amorphous InGaZnO4, Ga atom (with a share of the trapped electrons; neighbours O at 1.87, 1.90 and 1.93 Å; nearest metal Zn at 2.62 Å; 1.82 Å from the defect) at an O vacancy (charge 0; the missing O was bonded to 1 Ga and 3 Zn; nearest metals Zn at 1.7 Å, Zn at 1.8 Å, Ga at 1.8 Å, Zn at 2.6 Å and In at 3.4 Å) by r²SCAN (remark: not checked against measurements; a learned potential made the glass; with the core hole its sign may differ) => Ga 1s binding energy shift in the initial-state approximation, relative to the Ga mean in the pristine film 0.25 eV, initial-state Ga 1s core-level binding energy shift relative to the same atom in the defect-free structure 0.15 eV